With SevenNet-l3i5+D3(BJ) (machine-learned potential), we obtain for F<sub>6</sub>NO<sub>2</sub>V [C2/m] (remark: doubtful: it relaxed to a cell whose proportions differ from the given one's by over 8%; without LO-TO splitting) a top zone-centre optical mode of 2464 cm-1.